Computed values

monoclinic Cd2Sn2As2PSb (#5) by HSE12 (remark: doubtful: it includes the strain energy of another functional's geometry) → energy of mixing from Cd2Sn2As3Sb and Cd2Sn2P3Sb in the C2 structure -2.883 meV/atom